- ScRuNiIn intermetallic (F-43m, no. 216): GAM C44 88.18 GPa, Hill-averaged Poisson ratio 0.262, vL (polycrystal) 5.177 km s⁻¹, isotropic aggregate VS 2.938 km s⁻¹, Debye temperature derived from elastic moduli 382.2 K